interstitial H near the interface of HfO2 on Si(001), 0.6 Å into the Si from interface 1, the upper (001) face of Si against HfO2, bonded to 1 O at charge +1, bonded to 1 Hf + 1 Si at charge -1, Fermi level at the VBM of Si, against H2 molecules / HISS (remark: one site in one model; its depth differs with its charge; not checked against measurements) / formation energy (charge +1): -1.20 eV
La- and Nb-codoped o-ZrO<sub>2</sub> (Pca2₁), La at 6.25% and Nb at 6.25% of the cation sublattice, (001) film, +2% epitaxial strain, one Zr<sub>28</sub>La<sub>2</sub>Nb<sub>2</sub>O<sub>64</sub> SQS supercell / r²SCAN+rVV10 / density: 5.906 g/cm³ / effective polar phonon frequency: 264 cm-1
amorphous indium zinc oxide with an atomic In:Zn ratio of 1:3, O atom (bonded to 2 In and 2 Zn; 2.99 Å from the defect) at an O vacancy holding two H (charge +2; as one H on metal and a hydroxyl; the missing O was bonded to 2 In and 2 Zn; nearest metals Zn at 1.8 Å, Zn at 2.3 Å, In at 2.5 Å, In at 2.6 Å and Zn at 2.8 Å) / LAK on r²SCAN geometries (remark: such values missed their lab check; a learned potential made the glass) / quadrupole coupling C_Q of ¹⁷O: -2.84 MHz
pyridine adsorbed on a free monolayer of WS2, coverage 0.72 per nm², intact / r²SCAN+rVV10 (remark: not checked against measurements) / adsorption energy (negative if bound): -0.47 eV
Nb2N in P-31m, Ru migration by the vacancy mechanism, on Nb's site, paired with a vacancy of Nb / r2SCAN (remark: a structure wasn't relaxed in its final electronic state) / Bader charge of Ru (at the transition state): -0.33 e / magnetic moment of Ru (at the transition state): 0.0 μB / relaxation volume (at the transition state): -4.7 Å³ / shortest Ru-N distance (at the transition state): 2.11 Å / shortest Ru-Nb distance (at the transition state): 2.52 Å
oxidative addition Pt(CH<sub>3</sub>)<sub>2</sub>(CO)<sub>2</sub>(g) + H<sub>2</sub>(g) → PtH<sub>2</sub>(CH<sub>3</sub>)<sub>2</sub>(CO)<sub>2</sub>(g) / PBE0-D3(BJ)//ωB97X-D3(BJ) (remark: the same calculation in ωB97M-V missed its lab check on transition metals' reaction enthalpies) / reaction enthalpy at 298 K: 64.4 kJ/mol
antimony–thallium neutral-atom pair in isolation, lowest electronic state found, head-on collision, vs. center-of-mass energy / scalar-relativistic LDA (remark: not checked against measurements; lacks spin-orbit coupling, which matters here) / distance of closest approach (at 1 eV): 2.074 Å / distance of closest approach (at 3 eV): 1.964 Å / distance of closest approach (at 10 eV): 1.774 Å / distance of closest approach (at 30 eV): 1.548 Å / distance of closest approach (at 100 eV): 1.278 Å
SnF<sub>4</sub>(001) slab, reaction Sn* + 4 F* + 2 CH4(g) → Sn vacancy + SnF2(CH3)2(g) + 2 HF(g) at a top Sn atom (originally bonded to 6 F), A = 1.65 nm² per surface cell / RPBE//r²SCAN+rVV10 (remark: r2SCAN+rVV10 missed its lab check on which materials etch) / overall reaction energy per atom removed: 2.46 eV
the gas-phase dissociation NiF(OH) → Ni(OH) + F / ωB97M-V//ωB97X-D3(BJ) (remark: not checked against measurements) / bond dissociation energy at 0 K: 5.09 eV
polar Pca2₁ phase of ZrO<sub>2</sub> with 6.25 cat.% Ce, (001) film biaxially strained by -1%, one Zr<sub>30</sub>Ce<sub>2</sub>O<sub>64</sub> SQS, P reversal in 32 f.u., lowest path found, path unconstrained / r2SCAN (remark: not checked against measurements) / switching barrier: 31.5 meV per formula unit
C<sub>2</sub>H<sub>6</sub>(a) → C<sub>2</sub>H<sub>5</sub>(a) + H(a) on the Cu(111) facet / harmonic transition-state theory on RPBE//rev-vdW-DF2 / log10 of the backward rate constant in s⁻¹ (300 °C, per site at unit coverages): 8.9 / log10 of the reaction probability per collision from the gas (300 °C): -18.3
gas-phase reaction P(NEtMe)3 + H2O → P(NEtMe)2(OH) + HNEtMe / CCSD(T)//PBE0-D3(BJ) (remark: not checked against measurements; the barrier from the reactants' complex may be much higher) / activation enthalpy at 298 K (one step, from separated reactants): 129.6 kJ/mol